Compound, System, Functional, Remark, Enthalpy at 298 K relative to the separated reactants [kJ/mol]
the product complex of the gas-phase protolysis Cu(hfac)(vtms) + HCl → Cu(vtms)Cl + Hhfac, "singlet; Hhfac: hexafluoroacetylacetone (enol), hfac: hexafluoroacetylacetonate, vtms: vinyltrimethylsilane, SiC5H12", r2SCAN-D4//ωB97X-D3(BJ), not checked against measurements, -18.6